Computed values

Compound, Space group, System, Theory, Remark, Result
MgSc2GeO6, R-3, -, PET-OMat-S (machine-learned potential), -, Voigt–Reuss–Hill shear modulus 78.41 GPa; Hill Young's modulus E_H 196.3 GPa; elastic tensor component C11 284.1 GPa; elastic tensor component C12 110.1 GPa; elastic tensor component C13 51.06 GPa; elastic tensor component C33 218.2 GPa
PbCaS2, R-3m, -, r²SCAN-L, -, CBM effective mass 0.31 m₀
SnSi7C8, P-4m2, -, r²SCAN+rVV10, doubtful, CBM effective mass 0.35 m₀
Ir3Ru, P4/mmm, -, RPA@r²SCAN, -, ΔE_f -0.03 eV per atom
Mn3Pb, Fm-3m, at the lattice parameters of Mn3Ge, r²SCAN+rVV10, -, electronic density of states near the Fermi level (within about 0.2 eV) 0.581 states/eV per atom; Fermi-surface average of v_F 2.884 10⁵ m/s; spin polarization near E_F 50.13 %; largest single-site spin moment (m_max) 3.012 μ_B
CaFeS2O8, C2/m, -, B3LYP, -, bulk modulus K 56 GPa
Tl3TaSe4, I-43m, on the lattice of Tl3TaS4, DFT (PBEsol), -, mean nearest-neighbour (NN) spacing 2.659 angstrom; average distance from the Se site to its first coordination shell 2.390 angstrom
Sr2CaGaN3, P4/mmm, -, DFT (r2SCAN), -, mean atomic volume 18.4 Å³/atom
Mg2ZnN2, C2/m, -, SevenNet-l3i5 (machine-learned potential), -, bulk modulus K 88 GPa
LiZnSbO4, I-4, -, hybrid DFT (HSE06), -, theoretical E_g^dir 3.920 eV
MoP2, Cmc21, -2% biaxial strain in the (100) plane, hybrid DFT (HSE06), -, mean atomic volume 14.0 Å³/atom
BaMgCd, P-6m2, -, BLYP, doubtful: it relaxed to a cell whose proportions differ from the given one's by over 8%, electronic density of states near the Fermi level (within about 0.2 eV) 0.909 states/eV per atom; Fermi-surface average of v_F 4.300 10⁵ m/s